Calculated properties

Q: What does r2SCAN+U give for MgNi2O3 [Immm] (at 300 K)?
A: The 50% quantile of the κL-weighted phonon frequency distribution is 74 1/cm and the 90% quantile of the κL-weighted phonon frequency distribution is 242 1/cm.

Task: estimate the r²SCAN result for lanthanum rhodate [Pnma].
Answer: lattice dilation term of the bandgap temperature coefficient at 300 K 0.11 meV/K, zero-point lattice expansion (ZPLE) contribution to the band gap ZPR 3 meV and ΔEg(300 K) from thermal expansion (incl. zero-point) 30 meV

Q: What does r2SCAN+rVV10 give for Mo3BaTe3 [P63/m]?
A: The shortest Mo–Mo bond length is 2.64 Å, the nearest-neighbour bond length d(Mo–Te) is 2.85 Å and the nearest-neighbour bond length d(Ba–Te) is 3.53 Å.

Task: estimate the HSE06 + spin-orbit coupling result for mobile electrons in ZnCd3O4 [P-43m].
Answer: absolute Seebeck coefficient S(T = 900 K) at doping level N = 1e+18 cm⁻³ -420 μV K⁻¹, absolute Seebeck coefficient S(T = 900 K) at doping level N = 1e+19 cm⁻³ -230 μV K⁻¹ and absolute Seebeck coefficient S(T = 900 K) at doping level N = 1e+20 cm⁻³ -86 μV K⁻¹

Q: What does r²SCAN give for yttrium scandate [Ibca]?
A: The total (electronic + ionic) dielectric constant is 16.1.
Experiment gives YScO3 (amorphous) a static permittivity of 17 (film).

Task: estimate the r²SCAN result for D019 Ir3W.
Answer: W root mean square displacement (1D RMSD) at 0 K 0.025 Å and Ir root mean square displacement (1D RMSD) at 0 K 0.025 Å

Task: estimate the r2SCAN+rVV10 result for BeCdTe2 [I-42d].
Answer: F_vib(50 K) 33 meV per atom, F_vib(100 K) 28 meV per atom, F_vib(200 K) 5 meV per atom, F_vib(298 K) -28 meV per atom, F_vib(600 K) -172 meV per atom and F_vib(1000 K) -420 meV per atom

Q: What does r2SCAN + spin-orbit coupling give for mobile electrons in ZnBa2Sb2 [Ibam] (remark: The undoped crystal's own electrons and holes change the coefficient by 10 μV/K or more up to 10¹⁹ per cm³ at 600 K and up to 10²⁰ at 900 K, and the second set's often at heavier doping and lower temperature too. Those values, of which some even have their sign reversed, hang on the gap, and on giving electrons and holes the same relaxation time. r2SCAN usually makes a gap too narrow. HSE06 gives these bands a gap of 0.58 eV)?
A: The absolute Seebeck coefficient S(T = 900 K) at doping level N = 1e+18 cm⁻³ is 27 μV K⁻¹, the absolute Seebeck coefficient S(T = 900 K) at doping level N = 1e+19 cm⁻³ is -110 μV K⁻¹, the absolute Seebeck coefficient S(T = 900 K) at doping level N = 1e+20 cm⁻³ is -273 μV K⁻¹ and the absolute Seebeck coefficient S(T = 900 K) at doping level N = 1e+21 cm⁻³ is -122 μV K⁻¹.

Q: What does r²SCAN give for NbNaO2 [P63/mmc]?
A: The effective LO phonon energy ħω_LO is 61 meV.

Task: estimate the r2SCAN and r2SCAN+rVV10 result for Bi3SbTe6 [P21/m].
Answer: highest LO frequency of the IR-active modes 166 1/cm

Task: estimate the PBEsol + spin-orbit coupling result for Sc4GeTe3 [Cmmm].
Answer: temperature coefficient of resistivity at 300 K 0.36 % per K, electrical resistivity at 77 K 4.9 μΩ·cm, ρ_wire (8 nm, 300 K, best of three axes) 47 μΩ·cm, current-weighted MFP at 300 K 6.6 nm, Drude momentum relaxation time at 300 K 13 fs and electronic thermal conductivity κe at 300 K estimated using the Wiedemann-Franz law 23 W/(m·K)

Task: estimate the r²SCAN result for IrCuF6 [P-1] (at T = 600 K).
Answer: cubic anharmonic force as a percentage of the harmonic force at classical thermal displacements 26, four-phonon share of heat-carrying phonon scattering in per cent 17 and percent of lattice heat conduction due to interband phonon tunneling 14

Q: What does r2SCAN+rVV10 and r2SCAN give for Cd2HgSe3 [Cc]?
A: The C46 is -6.3 GPa.

Q: What does r²SCAN give for ScYLa2O6 [P21/c] (at T = 300 K)?
A: The cubic anharmonic force as a percentage of the harmonic force at classical thermal displacements is 14, the four-phonon share of heat-carrying phonon scattering in per cent is 15 and the percent of lattice heat conduction due to interband phonon tunneling is 16.

Q: What does r2SCAN and r2SCAN+rVV10 give for CdMgSe2 [P-4m2]?
A: The electronic part of the relative permittivity (εel) is 5.18, the ionic dielectric constant is 2.83, the refractive index n is 2.28, the double refraction is 0.012, the reflectivity below the band gap is 0.152 and the electronic polarizability is 15.1 Å³ per formula unit.

Task: estimate the r²SCAN result for LiEuO2 [Pnma].
Answer: phonon band centre 302 1/cm, Debye temp. (from avg. phonon frequency) 580 K, largest phonon band gap 54 1/cm, zero-point energy correction 56.2 meV per atom and specific heat cv at 298 K 0.429 kJ/(kg K)

Q: What does r2SCAN + spin-orbit coupling give for holes in AgCuCdGeSe4 [I-4] (remark: The undoped crystal's own electrons and holes change the coefficient by 10 μV/K or more up to 10¹⁸ per cm³ at 300 K, up to 10¹⁹ at 600 K and up to 10²⁰ at 900 K, and the second set's often at heavier doping and lower temperature too. Those values, of which some even have their sign reversed, hang on the gap, and on giving electrons and holes the same relaxation time. r2SCAN usually makes a gap too narrow. HSE06 gives these bands a gap of 0.76 eV)?
A: The absolute Seebeck coefficient S(T = 600 K) at doping level N = 1e+18 cm⁻³ is -85 μV K⁻¹, the absolute Seebeck coefficient S(T = 600 K) at doping level N = 1e+19 cm⁻³ is 168 μV K⁻¹, the absolute Seebeck coefficient S(T = 600 K) at doping level N = 1e+20 cm⁻³ is 260 μV K⁻¹ and the absolute Seebeck coefficient S(T = 600 K) at doping level N = 1e+21 cm⁻³ is 121 μV K⁻¹.

Task: estimate the HSE result for K2PtN3O6Cl3 [P21/m].
Answer: electronic part of the relative permittivity (εel) 2.88, refractive index n 1.70, double refraction 0.079, reflectivity below the band gap 0.067 and electronic polarizability 24.7 Å³ per formula unit
Experiment gives K2PtN3O6Cl3 (phase not stated) a refractive index of 1.88 (single crystal, greatest principal value, isomer with all NO2 trans to Cl).

Task: estimate the HSE06 + spin-orbit coupling result for holes in NaCaSiO3(OH) [P21] (remark: The holes are so heavy that they may hop rather than move in bands, which the calculation assumes).
Answer: absolute Seebeck coefficient S(T = 300 K) at doping level N = 1e+18 cm⁻³ 754 μV K⁻¹, absolute Seebeck coefficient S(T = 300 K) at doping level N = 1e+19 cm⁻³ 556 μV K⁻¹, absolute Seebeck coefficient S(T = 300 K) at doping level N = 1e+20 cm⁻³ 358 μV K⁻¹ and absolute Seebeck coefficient S(T = 300 K) at doping level N = 1e+21 cm⁻³ 167 μV K⁻¹

Task: estimate the r²SCAN result for dibarium trisilicate [P21] (remark: signs depend on the cell's orientation).
Answer: piezoelectric stress coefficient e14 -0.04 C m⁻², piezoelectric stress coefficient e16 -0.04 C m⁻², piezoelectric stress coefficient e21 0.00 C m⁻², piezoelectric stress coefficient e22 0.05 C m⁻², piezoelectric stress coefficient e23 0.03 C m⁻² and piezoelectric stress coefficient e25 -0.05 C m⁻²

Q: What does r2SCAN+U give for V4CaO9 [P4/n]?
A: The F_vib(50 K) is 75 meV per atom, the F_vib(100 K) is 74 meV per atom, the F_vib(200 K) is 67 meV per atom, the F_vib(298 K) is 52 meV per atom, the F_vib(600 K) is -26 meV per atom and the F_vib(1000 K) is -185 meV per atom.

Q: What does r²SCAN give for HoNaRb2F6 [I4/m]?
A: The electronic part of the relative permittivity (εel) is 2.06, the ionic dielectric constant is 6.68, the refractive index n is 1.44, the double refraction is 0.002, the reflectivity below the band gap is 0.032 and the electronic polarizability is 10.6 Å³ per formula unit.

Task: estimate the HSE06 + spin-orbit coupling result for holes in Ba3Ta2S8 [P2/m].
Answer: absolute Seebeck coefficient S(T = 600 K) at doping level N = 1e+18 cm⁻³ 574 μV K⁻¹, absolute Seebeck coefficient S(T = 600 K) at doping level N = 1e+19 cm⁻³ 377 μV K⁻¹, absolute Seebeck coefficient S(T = 600 K) at doping level N = 1e+20 cm⁻³ 189 μV K⁻¹ and absolute Seebeck coefficient S(T = 600 K) at doping level N = 1e+21 cm⁻³ 74 μV K⁻¹

Task: estimate the r2SCAN+rVV10 result for Ba3Si2As4 [C2/c] (remark: without LO-TO splitting).
Answer: highest-frequency Γ mode without LO–TO splitting 447 1/cm

Task: estimate the r2SCAN + spin-orbit coupling result for MoW3Se8 [P-6m2] (remark: The undoped crystal's own electrons and holes change the coefficient by 10 μV/K or more up to 10¹⁸ per cm³ at 900 K, and the second set's often at heavier doping and lower temperature too. Those values hang on the gap, and on giving electrons and holes the same relaxation time. r2SCAN usually makes a gap too narrow. HSE06 gives these bands a gap of 1.31 eV).
Answer: intrinsic Seebeck coefficient at 600 K with DOS scattering 402 μV K⁻¹ and intrinsic Seebeck coefficient at 900 K with DOS scattering 303 μV K⁻¹

Task: estimate the r2SCAN+rVV10 result for CdK4P2 [R-3m].
Answer: average second-order on-site IFC of K atoms 27 N/m, average second-order on-site IFC of Cd atoms 115 N/m and average second-order on-site IFC of P atoms 84 N/m

Q: What does r2SCAN+U give for TiNbO4 [C2/m]?
A: The average second-order on-site IFC of Ti atoms is 270 N/m, the average second-order on-site IFC of Nb atoms is 510 N/m and the average second-order on-site IFC of O atoms is 208 N/m.

Q: What does r²SCAN give for V2Sr3O3S4 [P63]?
A: The Sr-projected ⟨ωph⟩ is 111 1/cm, the V-projected ⟨ωph⟩ is 300 1/cm, the O-projected ⟨ωph⟩ is 417 1/cm and the S-projected ⟨ωph⟩ is 222 1/cm.

Q: What does r²SCAN give for La2N2S [C2/c] (at 600 K)?
A: The grain-interior phonon thermal conductivity parallel to a at 100 nm grain size is 1.2 W/(m·K), the b-axis κph within one 100 nm crystallite is 1.5 W/(m·K) and the phonon thermal conductivity in the c direction inside one 100 nm grain is 1.5 W/(m·K).

Q: What does r2SCAN+rVV10 give for cesium tetrabromozincate [Pnma]?
A: The Cs-projected ⟨ωph⟩ is 50 1/cm, the Zn-projected ⟨ωph⟩ is 156 1/cm and the Br-projected ⟨ωph⟩ is 89 1/cm.

Q: What does r2SCAN and r2SCAN+rVV10 give for Zn2CdMg2Te5 [I-4m2]?
A: The total (electronic + ionic) dielectric constant is 9.1.

Q: What does r²SCAN give for 6H-BaRuO3 [P63/mmc]?
A: The Ba-projected ⟨ωph⟩ is 100 1/cm, the Ru-projected ⟨ωph⟩ is 237 1/cm and the O-projected ⟨ωph⟩ is 366 1/cm.